Calculations on Ta2Ti2GeSi (space group P4mm) with PBEsol (remark: without LO-TO splitting) yield a top zone-centre optical mode of 416 1/cm.
With r2SCAN, we obtain for Al₃PSb₂ (space group Imm2) (remark: without LO-TO splitting) a top zone-centre optical mode of 414 1/cm.
Calculations on Ba₄N₂HCl (space group R3̄m) (on the lattice of Sr4N2HCl) with HSE06 (remark: without LO-TO splitting) yield a top zone-centre optical mode of 954 1/cm.
With HSE06+D3(BJ), we obtain for SiS (space group Cmc21) (+2% biaxial strain in the (010) plane) (remark: without LO-TO splitting) a top zone-centre optical mode of 599 1/cm.
With PBEsol, we obtain for CsNa₂H₃ (space group Immm) (remark: without LO-TO splitting) a top zone-centre optical mode of 878 1/cm.
With PBEsol, we obtain for RbLaS₂ (space group P3̄m1) (remark: without LO-TO splitting) a top zone-centre optical mode of 240 1/cm.
With HSE06, we obtain for In4SSe (space group C2/m) (-1% biaxial strain in the (001) plane) (remark: without LO-TO splitting) a top zone-centre optical mode of 168 1/cm.
With PBEsol, we obtain for Hf₄Au₄InGa₃ (space group P4̄3m) (at 2 GPa) (remark: without LO-TO splitting) a top zone-centre optical mode of 200 1/cm.